Calculated properties

formula; space group; theory; remark; formation enthalpy [eV per atom]; measured
ordered In0.25Ga0.75P; #156; r2SCAN; -; -0.44; -
ordered In0.4Ga0.6P0.6Sb0.4; #160; PET-OMAD-S (machine-learned potential); -; -0.15; -
SrMoO3; I4/mcm; WC; doubtful: it includes the strain energy of another functional's geometry; -2.51; SrMoO3 (Pm-3m): formation enthalpy = -295.6 kcal/mol (298 K)
TiSn2Pt2Te10; #156; PET-OMAD-S (machine-learned potential); doubtful: it includes the strain energy of another functional's geometry; -0.31; -